Simulation summary

When the gas-phase dissociative electron attachment e⁻ + GeH3Me → GeH3 + CH3⁻ is calculated with PBE0-D3(BJ)//ωB97X-D3(BJ) (remark: not checked against measurements), the thermodynamic threshold (T = 0 K) is 3.32 eV.
When the gas-phase dissociative electron attachment e⁻ + TiH2F → TiHF⁻ + H is calculated with ωB97M-V//ωB97X-D3(BJ) (remark: not checked against measurements; an electronic state is unsure; a ground state's spin is unsure; spin-contaminated), the thermodynamic threshold (T = 0 K) is 2.00 eV.
When cobalt disilicide (CoSi2) (No. 225) (fluorite-type structure, in uniaxial strain normal to (111), lateral lattice held) is calculated with r²SCAN (remark: past the first instability in r2SCAN), the in-plane normal stress σ_[1-10] at σ_max (+ for tension) is 16.3 GPa, the in-plane normal stress perpendicular to [1-10] at maximum stress (tension positive) is 16.3 GPa, the minimum Si–Si distance at maximum stress among atoms that are neighbors in the unstrained crystal is 2.7 Å, the d_max(Si–Si) at peak stress over the neighbour pairs of the undeformed lattice is 3.31 Å, the smallest cobalt–silicon separation at maximum stress between atoms that were neighbours at zero strain is 2.5 Å and the max. Co-Si interatomic distance at max. stress (zero-strain neighbor list) is 2.86 Å.
We ran HSE on monoclinic (P21/c) HfO2 with Si on 6.25% of the cation sites and uncompensated vacancies on 1.56% of the O sites (stress-free, one quasi-random Hf30Si2O63 cell) (remark: not checked against measurements) and found that its calculated band gap (counting any defect levels) is 4.01 eV.
We ran transition-state theory on r²SCAN+rVV10 on the reaction O-[C6H11]* + MoCl5 → O-MoCl4* + [C6H11]Cl at a full inhibitor layer of 3-hexyne (bound by hexyne + H* → C6H11*; 2.5 per nm²) on amorphous HfO2 with 6.7 OH per nm² (1.19 nm² cell, gas at 10 Pa) (remark: not checked against measurements; an unconfirmed saddle; one patch of a glass that a learned potential made; the adsorbed precursor is ionized, so this holds only at about one per cell; with estimated vibrations) and found that its log10 of the prefactor of the reaction from the adsorbed state in s⁻¹ at 400 °C is 11.8 and its log10 of the forward rate constant from the adsorbed state (s⁻¹) at 400 °C is -0.5.
We ran optB88-vdW//rev-vdW-DF2 on the elementary step CCHCHCCHC* → CCHCHC* + CHC* on Rh(111) at an N precoverage of 4.0 nm⁻² (A = 1.01 nm²) (remark: the same calculation in rev-vdW-DF2 missed its lab check on clean surfaces' barriers; the layer rearranges into a higher form than its reference, and a lower one may exist) and found that its forward activation barrier from the adsorbed reactant is 1.53 eV.
When the reaction Ru(EtCp)2 → C14H17Ru* + H* (by C-H scission; Ru(EtCp)2 = bis(ethylcyclopentadienyl)ruthenium) at a full inhibitor layer of ethanol (bound by EtOH → C2H5O* + ½ H2; 5.7 per nm²) on bare Ru(0001) (1.57 nm² cell, gas at 10 Pa) is calculated with transition-state theory on optB88-vdW//r²SCAN+rVV10 (remark: not checked against measurements; assumes that the H is carried off; the inhibitors move aside, over an unknown barrier; with estimated vibrations), the log10 of the site-normalised net rate (s⁻¹) at 150 °C, parallel reactions not considered is -8.6, the log10 of the site-normalised net rate (s⁻¹) at 250 °C, parallel reactions not considered is -7.2 and the log10 of the site-normalised net rate (s⁻¹) at 350 °C, parallel reactions not considered is -6.3.
We ran ωB97X-D3(BJ) on an intermediate of the gas-phase ligand exchange Nb(CH3)3Cl2 + AlH3 → NbH(CH3)3Cl + AlH2Cl (singlet, with both the old and the new bonds) and found that its niobium–chlorine distance for the bond that the reaction cleaves is 2.61 Å, its Nb-Cl Mayer bond order (bond broken by the reaction) is 0.55, its aluminum–hydrogen distance for the bond that the reaction cleaves is 1.66 Å, its Al-H Mayer bond order (bond broken by the reaction) is 0.44, its Nb-H internuclear distance for the bond formed in going from reactants to products is 1.87 Å and its Nb–H Mayer BO (bond made in the reaction) is 0.49.
When Ca substituting for Ga at an intrinsic stacking fault (ISF) on (111) in gallium arsenide (GaAs) (No. 216) (net charge -1, measured from its energy in the bulk on whichever side of the polar fault is lower in energy) is calculated with r²SCAN (VASP) (remark: not checked against measurements; uncertain by about 0.005 eV from the potential step across the fault), the E_seg (hexagonal stacking, 0.4 Å from the fault midplane toward the cation face) is -0.183 eV, the relative defect energy ΔE at a hexagonal (h) site 2.9 Å from the fault mid-plane towards the anion-polar face is -0.064 eV, the site energy at 3.7 Å from the fault center toward the cation face (cubic stacking) is -0.111 eV and the site energy at 10.2 Å from the fault center toward the cation face (cubic stacking) is 0.000 eV.
We ran LAK on r²SCAN geometries on an O atom (bonded to 2 In and 2 Zn; 2.98 Å from the defect) at interstitial H (charge -1; as H on metal; nearest metals Zn at 1.6 Å, In at 2.1 Å, Zn at 2.6 Å, Zn at 2.7 Å and Zn at 3.1 Å) in amorphous In-Ga-Zn-O (In:Ga:Zn = 3:1:2) (remark: such values missed their lab check; a learned potential made the glass; usually not the lowest form at this charge) and found that its C_Q (e²qQ/h) of ¹⁷O is 2.78 MHz.
We ran r²SCAN ΔSCF on r²SCAN+rVV10 geometries on a Ti atom (bonded to 4 O) of gaseous tetrakis(tert-butoxo)titanium (Ti(OtBu)4) (molecule in vacuo) (remark: less sure for a transition metal in a compound) and found that its ΔEB(Ti 2p3/2) relative to Ti bound to 4 Cl in TiCl4(g) is -2.81 eV, its Ti 2p3/2 initial-state shift vs. Ti bound to 4 Cl in TiCl4(g) is -2.75 eV and its Ti 2p3/2 core-level shift minus its initial-state part, relative to Ti bonded to 4 Cl in gas-phase TiCl4 is -0.06 eV.
When the gas-phase dissociative electron attachment e⁻ + MoCp(NH2) → MoCp⁻ + NH2 is calculated with B2GP-PLYP-D3(BJ)//ωB97X-D3(BJ) (remark: not checked against measurements), the thermodynamic threshold (T = 0 K) is 3.47 eV.
When beta-WB (Cmcm) (r2SCAN structure, axes c < a < b) is calculated with r²SCAN + Boltzmann transport with a constant mean free path (remark: this method missed its lab check), the normal Hall coefficient at 295 K (low field along a, negative for n-type conduction) is -0.580 ×10⁻¹⁰ m³/C, the ordinary Hall coefficient R0 at 295 K in a weak field parallel to b (negative for electron-like carriers) is -0.678 ×10⁻¹⁰ m³/C, the 295 K low-field ordinary Hall coefficient (B along c, electrons negative, holes positive) is -1.28 ×10⁻¹⁰ m³/C and the direction-averaged ordinary low-field Hall coefficient RH at 295 K (negative for electrons) is -0.846 ×10⁻¹⁰ m³/C.
When a two-atom system of uncharged Ba and Pt in free space (lowest state found, impact parameter b = 0, vs. Ecm) is calculated with scalar-relativistic Hartree-Fock (remark: not checked against measurements), the minimum interatomic separation R_min in a collision at 300 eV is 1.033 Å, the minimum interatomic separation R_min in a collision at 1000 eV is 0.778 Å and the minimum interatomic separation R_min in a collision at 3000 eV is 0.572 Å.
When NaTl-type LiZn (No. 227) (single-crystalline, specularity parameter p = 0, average over crystal orientations) is calculated with r²SCAN + a Boltzmann size-effect model (remark: not checked against measurements; its bulk resistivity comes from a calculation that missed its lab check), the 295 K resistivity of a square nanowire, 5 nm × 5 nm cross-section is 23.6 μΩ cm, the 295 K resistivity of a square nanowire, 10 nm × 10 nm cross-section is 15.3 μΩ cm, the 295 K resistivity of a square nanowire, 20 nm × 20 nm cross-section is 11.1 μΩ cm and the 295 K resistivity of a square nanowire, 50 nm × 50 nm cross-section is 8.71 μΩ cm.
We ran scalar-relativistic PBE0 on a two-atom system of uncharged Br and Rb in free space (lowest state found, impact parameter b = 0, vs. Ecm) (remark: not checked against measurements) and found that its minimum interatomic separation R_min in a collision at 1000 eV is 0.622 Å and its minimum interatomic separation R_min in a collision at 3000 eV is 0.4383 Å.
We ran r²SCAN on the fcc Rh(111) / C40 TaSi2(0001) junction (listed from the bottom up, matched at 3:1 surface cells, strained by up to 1.3%, close-packed rows parallel) (remark: this method missed its lab check; an idealized interface; it has moments that may be an artifact) and found that its work of adhesion between the lower Rh and the upper TaSi2 is 5.32 J/m².
When SiH3 adsorbed on Si-terminated Mo3Si(110) is calculated with RPBE//rev-vdW-DF2 (remark: the same calculation in rev-vdW-DF2 missed its lab check), the reaction energy of formation from gaseous SiH4 and gaseous H2 is -0.67 eV.
When C on Si's site next to interstitial Cu in α-quartz SiO2 (P3221) (charge +2, C1 symmetry, local vibrational mode: the highest of 2) is calculated with PBEsol at r²SCAN's lattice (remark: its lab check passed, but had no case like this), the ν_harm is 1516 1/cm.
When an O atom (bonded to 4 In; 2.95 Å from the defect) at an O vacancy holding one H (charge +1; as H on metal; the missing O was bonded to 2 In, 1 Ga and 1 Zn; nearest metals In at 2.1 Å, Zn at 2.2 Å, In at 2.2 Å, Ga at 2.4 Å and In at 3.6 Å) in amorphous In-Ga-Zn oxide (In:Ga:Zn = 10:1:1) is calculated with r²SCAN (remark: such values missed their lab check; a learned potential made the glass), the C_Q (e²qQ/h) of ¹⁷O is 1.96 MHz and the quadrupolar asymmetry is 0.22.
We ran r²SCAN on the Cd atom at the [1-210]-axis symmetric tilt grain boundary on the (10-11) plane of hcp Ti (A = 0.78 nm² per solute) (remark: only its sign was checked against measurements; the host has moments that may be an artifact) and found that its ΔW_sep per solute atom (Rice-Wang), solute at the most stable site of either fracture surface, negative for embrittlement is -0.82 eV and its solute-induced change in work of separation, with the solute at its most stable site on either fracture surface is -0.17 J/m².
We ran LAK on r²SCAN geometries on an In atom (bonded to 5 O at 2.08 to 2.18 Å) in amorphous In2O3 (defect-free, quenched sample 2) (remark: such values missed their lab check, which had only other elements; a learned potential made the glass) and found that its quadrupole coupling constant C_Q of ¹¹⁵In is 263 MHz.
We ran ωB97X-D3(BJ) on the transition state of the gas-phase oxidative addition Ru(chd)(CO)2 + SiH2Cl2 → Ru(SiH2Cl)(chd)Cl(CO)2 (singlet path; chd: 1,3-cyclohexadiene) and found that its length of the breaking Si–Cl bond is 2.17 Å, its Mayer bond order of the scissile silicon–chlorine bond is 0.84, its Ru-Si distance (forming bond) is 2.67 Å, its forming-bond Ru-Si Mayer BO is 0.36, its Ru-Cl distance (forming bond) is 2.46 Å and its forming-bond Ru-Cl Mayer BO is 0.48.
We ran transition-state theory on r²SCAN+rVV10 on the reaction butanal → C4H8O* (in which the surface's Si-N bond parts) on amorphous Si3N4 with surface densities of 4.3 NH2 and 4.3 NH per nm² (lateral cell area 1.16 nm², under 10 Pa of gas) (remark: this method missed its lab check on sticking probabilities; its edge-sharing tetrahedra may be unusually reactive; one patch of a glass that a learned potential made; the product can fall back, so it assumes a further step that takes 1 s; the slab has a lower form) and found that its log10 of the site-normalised net rate (s⁻¹) at 150 °C, parallel reactions not considered is -3.8, its log10 of the site-normalised net rate (s⁻¹) at 250 °C, parallel reactions not considered is -3.4, its log10 of the site-normalised net rate (s⁻¹) at 350 °C, parallel reactions not considered is -3.2 and its log10 of the site-normalised net rate (s⁻¹) at 450 °C, parallel reactions not considered is -4.2.
When an N atom (in C6H18N3Ti; bonded to 2 C and Ti) of the adsorbed product of the step Ti(NMe2)4 → Ti(NMe2)3* + NMe2* on clean (110) surface of molybdenum (adsorbate coverage of 0.89 per nm²) is calculated with r²SCAN ΔSCF on r²SCAN+rVV10 geometries (remark: not checked against measurements; the product may have lower forms), the initial-state part of the N 1s shift (relative to N bonded to 2 C and Ti in gaseous Ti(NMe2)4, after adding the adsorbate-free surface's work function) is 1.64 eV.
When a free-standing (0001) film of 5 cation layers cut from layered hexagonal (P63/mmc) AlN (indexed with a = 3.3 Å, b = 3.3 Å, c = 4.1 Å, no adsorbates) is calculated with HSE06 on r²SCAN+rVV10 geometries (remark: not checked against measurements; the k-mesh can miss a band edge), the ionisation potential averaged over the two faces is 6.19 eV, the EA (average of both surfaces) is 1.44 eV and the calculated band gap (counting any surface states) is 4.76 eV.
We ran r²SCAN+rVV10//rev-vdW-DF2 on HF adsorbed on Si-terminated hexagonal MoSi2(10-11) (remark: the same calculation in rev-vdW-DF2 missed its lab check) and found that its adsorption energy E_ads (negative = bound) is -0.26 eV.
When bis(ethylcyclopentadienyl)ruthenium adsorbed on a full inhibitor layer of diethyl sulfide (bound by Et2S → C4H9S* + ½ H2; 2.7 per nm²) on bare copper(111) (supercell area of 1.48 nm²) is calculated with optB88-vdW//r²SCAN+rVV10 (remark: not checked against measurements), the molecular adsorption energy (negative if bound) is -0.86 eV.
When a free-standing (011) slab of polar orthorhombic (Pca21) ZrO2 with 8 cation layers (polar axis: c, adsorbed NH3: 1 per face, cell area: 38 Å²) is calculated with r²SCAN+rVV10 (remark: not checked against measurements; it may have no barrier to the lower form; only metastable), the ECN of cation layer 1 from the P+ surface is 5.8, the ECN of cation layer 2 from the P+ surface is 6.9, the ECN of cation layer 3 from the P+ surface is 6.3, the ECN of cation layer 4 from the P+ surface is 6.4, the ECN of cation layer 5 from the P+ surface is 6.3 and the ECN of cation layer 6 from the P+ surface is 6.6.
We ran GGA-PBEsol on tetragonal (P42/nmc) Hf0.5Zr0.5O2 with Si on 6.25% of the cation sites (clamped to the polar phase's (001) plane at 0% biaxial strain, in its own lowest orientation, one quasi-random Hf15Zr15Si2O64 cell) (remark: not checked against measurements; the tetragonal cell is distorted, and is tetragonal only on average) and found that its smallest pseudocubic lattice constant is 5.018 Å, its bpc (apc ≤ bpc ≤ cpc) is 5.040 Å and its largest of the three pseudocubic cell lengths is 5.283 Å.
When the point defect Au_Sn in α-tin monoxide (No. 129) is calculated with r²SCAN+rVV10 with HSE06 band edges (remark: this method missed its lab check), the highest thermodynamically stable charge state is 0.00 e.
When one CH4 molecule in phosphosilicate glass with one P to eight Si (modelled as Si32P4O74) (at one cell's bottleneck, in a ring of 9 Si, 1 P and 10 O atoms, centred 2.12 Å from the nearest atom of the undisturbed glass, closest contact H to O 2.07 Å) is calculated with r²SCAN on r²SCAN+rVV10 geometries (remark: not checked against measurements; the glass is a bond-switching model), the permeation activation energy EP (maximum along the most favorable pathway through the glass, measured from the free gas) is 1.59 eV and the diffusion energy barrier ΔE_diff (top of the easiest pathway through the glass, with the lowest-energy site as zero) is 1.68 eV.